Simulation summary

At the level of a mean-field microkinetic model on optB88-vdW//rev-vdW-DF2 (worse than guessing on published processes), thermal ALD of NiAl on its own Al-terminated (100) surface, Ni(CH2CHCH2)Cp then AlI3 then H2 (doses: 10 Pa for 2 s then 100 Pa for 10 s then 100 Pa for 10 s, with 5 s purges) (remark: this model missed its lab check; growth from the precursor alone may be false; the precursor already loosens a ligand as it lands; the model has no sink for the precursor's carbon, so any that stays limits growth; self-limited growth, off the film's composition, with solid C favoured) shows a net Al GPC at 400 °C of 0.17 atoms/nm² and a net Ni GPC at 400 °C of 0.24 atoms/nm².